DFT results

[r²SCAN] Cu5Al [No. 189]: phonon-limited in-plane resistivity ρ_ab at 300 K = 3.894 uOhm cm, phonon-limited resistivity along the c axis at 300 K = 3.036 uOhm cm, λ_e-ph = 0.204, electron mean free path at 300 K = 24.44 nm
[r²SCAN] Ti2NbMo3N6 [No. 146] (remark: doubtful: differences from other cells or methods may come from unequal k-meshes, smearings or other settings): phonon-limited in-plane resistivity ρ_ab at 300 K = 36.06 uOhm cm, phonon-limited resistivity along the c axis at 300 K = 114.4 uOhm cm, λ_e-ph = 0.669, electron mean free path at 300 K = 3.260 nm
[r²SCAN] Ti5AgAl4 [No. 123]: phonon-limited in-plane resistivity ρ_ab at 300 K = 19.50 uOhm cm, phonon-limited resistivity along the c axis at 300 K = 50.03 uOhm cm, λ_e-ph = 0.361, electron mean free path at 300 K = 4.865 nm
[r²SCAN] SrCu2In2 [I4/mmm]: phonon-limited in-plane resistivity ρ_ab at 300 K = 9.670 uOhm cm, phonon-limited resistivity along the c axis at 300 K = 15.54 uOhm cm, λ_e-ph = 0.361, electron mean free path at 300 K = 11.00 nm
[r²SCAN] Hf2TaCN2 [No. 139]: phonon-limited in-plane resistivity ρ_ab at 300 K = 16.18 uOhm cm, phonon-limited resistivity along the c axis at 300 K = 56.78 uOhm cm, λ_e-ph = 0.780, electron mean free path at 300 K = 4.418 nm
[GGA-PBEsol] LaCaSi4 [No. 191]: phonon-limited in-plane resistivity ρ_ab at 300 K = 25.61 uOhm cm, phonon-limited resistivity along the c axis at 300 K = 70.39 uOhm cm, λ_e-ph = 0.696, electron mean free path at 300 K = 4.723 nm
[GGA-PBEsol] ScPd2Zn3 [No. 191]: phonon-limited in-plane resistivity ρ_ab at 300 K = 20.32 uOhm cm, phonon-limited resistivity along the c axis at 300 K = 9.376 uOhm cm, λ_e-ph = 0.463, electron mean free path at 300 K = 7.124 nm
[r²SCAN] Ir5In [No. 189]: phonon-limited in-plane resistivity ρ_ab at 300 K = 36.35 uOhm cm, phonon-limited resistivity along the c axis at 300 K = 25.29 uOhm cm, λ_e-ph = 0.383, electron mean free path at 300 K = 4.192 nm
[r²SCAN] WNbMoAl [No. 99]: phonon-limited in-plane resistivity ρ_ab at 300 K = 40.27 uOhm cm, phonon-limited resistivity along the c axis at 300 K = 40.78 uOhm cm, λ_e-ph = 0.625, electron mean free path at 300 K = 3.347 nm
[r²SCAN] PtCdAgZn [No. 99]: phonon-limited in-plane resistivity ρ_ab at 300 K = 8.074 uOhm cm, phonon-limited resistivity along the c axis at 300 K = 7.974 uOhm cm, λ_e-ph = 0.344, electron mean free path at 300 K = 14.56 nm
[r²SCAN] CaPdN [No. 131]: phonon-limited in-plane resistivity ρ_ab at 300 K = 4.248 uOhm cm, phonon-limited resistivity along the c axis at 300 K = 116.3 uOhm cm, λ_e-ph = 0.121, electron mean free path at 300 K = 22.61 nm
[r²SCAN] Nb2PtCu [I4/mmm]: phonon-limited in-plane resistivity ρ_ab at 300 K = 12.83 uOhm cm, phonon-limited resistivity along the c axis at 300 K = 16.46 uOhm cm, λ_e-ph = 0.496, electron mean free path at 300 K = 6.518 nm
[r²SCAN] TiCu3 [No. 194]: phonon-limited in-plane resistivity ρ_ab at 300 K = 40.41 uOhm cm, phonon-limited resistivity along the c axis at 300 K = 56.46 uOhm cm, λ_e-ph = 0.614, electron mean free path at 300 K = 2.409 nm
[r²SCAN] TiRhCu2 [I4/mmm]: phonon-limited in-plane resistivity ρ_ab at 300 K = 16.20 uOhm cm, phonon-limited resistivity along the c axis at 300 K = 33.27 uOhm cm, λ_e-ph = 0.319, electron mean free path at 300 K = 9.312 nm
[r²SCAN] RuAl5 [No. 164]: phonon-limited in-plane resistivity ρ_ab at 300 K = 5.270 uOhm cm, phonon-limited resistivity along the c axis at 300 K = 5.543 uOhm cm, λ_e-ph = 0.417, electron mean free path at 300 K = 16.54 nm
[r²SCAN] Ag3GeS4 [No. 121]: phonon-limited in-plane resistivity ρ_ab at 300 K = 176.6 uOhm cm, phonon-limited resistivity along the c axis at 300 K = 190.2 uOhm cm, λ_e-ph = 0.790, electron mean free path at 300 K = 1.530 nm
[r²SCAN] Ir2Cu [No. 139]: phonon-limited in-plane resistivity ρ_ab at 300 K = 12.37 uOhm cm, phonon-limited resistivity along the c axis at 300 K = 10.71 uOhm cm, λ_e-ph = 0.355, electron mean free path at 300 K = 7.483 nm
[r²SCAN] LaCoGa3 [No. 107]: phonon-limited in-plane resistivity ρ_ab at 300 K = 42.39 uOhm cm, phonon-limited resistivity along the c axis at 300 K = 67.79 uOhm cm, λ_e-ph = 0.762, electron mean free path at 300 K = 3.023 nm
[r²SCAN] Ni5AlAs [No. 123]: phonon-limited in-plane resistivity ρ_ab at 300 K = 13.80 uOhm cm, phonon-limited resistivity along the c axis at 300 K = 9.033 uOhm cm, λ_e-ph = 0.074, electron mean free path at 300 K = 29.60 nm
[GGA-PBEsol] CaPdAuZn [No. 160], on the lattice of CaPdCuZn: phonon-limited in-plane resistivity ρ_ab at 300 K = 9.843 uOhm cm, phonon-limited resistivity along the c axis at 300 K = 24.50 uOhm cm, λ_e-ph = 0.368, electron mean free path at 300 K = 10.41 nm
[r²SCAN] HfNi2Ge [No. 194]: phonon-limited in-plane resistivity ρ_ab at 300 K = 21.55 uOhm cm, phonon-limited resistivity along the c axis at 300 K = 86.43 uOhm cm, λ_e-ph = 0.417, electron mean free path at 300 K = 6.320 nm
[r²SCAN] Pt5Rh [No. 123]: phonon-limited in-plane resistivity ρ_ab at 300 K = 12.97 uOhm cm, phonon-limited resistivity along the c axis at 300 K = 15.81 uOhm cm, λ_e-ph = 0.606, electron mean free path at 300 K = 4.294 nm
[r²SCAN] PtRu [No. 166]: phonon-limited in-plane resistivity ρ_ab at 300 K = 14.11 uOhm cm, phonon-limited resistivity along the c axis at 300 K = 11.06 uOhm cm, λ_e-ph = 0.690, electron mean free path at 300 K = 3.769 nm
[r²SCAN] TiPtPd2 [P4/mmm]: phonon-limited in-plane resistivity ρ_ab at 300 K = 11.40 uOhm cm, phonon-limited resistivity along the c axis at 300 K = 10.95 uOhm cm, λ_e-ph = 0.072, electron mean free path at 300 K = 49.03 nm
[r²SCAN] Zr4Cd [No. 139]: phonon-limited in-plane resistivity ρ_ab at 300 K = 51.14 uOhm cm, phonon-limited resistivity along the c axis at 300 K = 78.61 uOhm cm, λ_e-ph = 0.725, electron mean free path at 300 K = 2.559 nm
[r²SCAN] CaCu2Al [No. 194], on the lattice of BaCu2Al: phonon-limited in-plane resistivity ρ_ab at 300 K = 12.13 uOhm cm, phonon-limited resistivity along the c axis at 300 K = 78.36 uOhm cm, λ_e-ph = 0.732, electron mean free path at 300 K = 7.202 nm
[r²SCAN] LaNi2In [No. 166]: phonon-limited in-plane resistivity ρ_ab at 300 K = 21.80 uOhm cm, phonon-limited resistivity along the c axis at 300 K = 75.36 uOhm cm, λ_e-ph = 0.537, electron mean free path at 300 K = 4.503 nm
[r²SCAN] BaPd2Cu3 [No. 191]: phonon-limited in-plane resistivity ρ_ab at 300 K = 11.31 uOhm cm, phonon-limited resistivity along the c axis at 300 K = 10.66 uOhm cm, λ_e-ph = 0.227, electron mean free path at 300 K = 15.18 nm
[GGA-PBEsol] Zr2Cu4ZnAl [No. 164], on the lattice of Zr2Ni4ZnAl: phonon-limited in-plane resistivity ρ_ab at 300 K = 25.37 uOhm cm, phonon-limited resistivity along the c axis at 300 K = 67.17 uOhm cm, λ_e-ph = 0.326, electron mean free path at 300 K = 5.432 nm
[r²SCAN] Ba2Zn2SiAl [No. 187], on the lattice of Ba2Zn2SiSn: phonon-limited in-plane resistivity ρ_ab at 300 K = 44.91 uOhm cm, phonon-limited resistivity along the c axis at 300 K = 1589 uOhm cm, λ_e-ph = 0.437, electron mean free path at 300 K = 3.911 nm
[r²SCAN] face-centered cubic Pt, +2.25% biaxial strain in the (111) plane, other dimensions held: phonon-limited in-plane resistivity ρ_ab at 300 K = 14.28 uOhm cm, phonon-limited resistivity along the c axis at 300 K = 12.90 uOhm cm, λ_e-ph = 0.852, electron mean free path at 300 K = 3.987 nm; vs expt.: unstrained Pt (Fm-3m): resistivity = 10.6 μΩ cm (bulk), electron–phonon coupling constant = 0.6 (empirical, from tunnelling, Tc and specific heat); unstrained Pt (face-centered cubic, Fm-3m): resistivity = 10.6 μΩ cm
[r²SCAN] ZrAl2Ga [No. 123], on the lattice of ZrZn2Ga: phonon-limited in-plane resistivity ρ_ab at 300 K = 13.03 uOhm cm, phonon-limited resistivity along the c axis at 300 K = 11.54 uOhm cm, λ_e-ph = 0.528, electron mean free path at 300 K = 7.753 nm